compound; space group; system; method; a-axis length [Å]; unit-cell parameter b [Å]; cell parameter along the c axis [Å]; average bond length at the dopant site (15 nearest neighbors) [Å]; relative change in volume per atom [%]
monoclinic La2Ir2Cu; C2/m; substitutional hafnium impurity at the lanthanum site, on 1 of 12 sublattice sites; r2SCAN meta-GGA; 9.477; 5.809; 4.279; 3.235; -1.608